Calculated properties

| Compound | Space group | System | Method | Remark | Result |
|---|---|---|---|---|---|
| SrSeO3 | Pnma, no. 62 | (1 0 0)-oriented surface, film thickness 6.2 Å | PBEsol | - | theoretical band gap 4.53 eV |
| La6In2N | Fm-3m | (111) surface, 5.8 Å film | PBEsol | - | density of states within about 0.2 eV of the Fermi level 1.556 states/eV per atom |
| AlCu2IrSc4 | R-3m, no. 166 | - | PBEsol | - | lowest optical phonon at the zone centre (negative if imaginary) 72.90 cm⁻¹ |
| Au3BaSi | R3m, no. 160 | (11-20)-oriented surface, film thickness 13.5 Å | LDA | doubtful: the cells may differ in a second way, such as a distortion that only some of them made, so their differences needn't come from the stated change | work function 3.52 eV |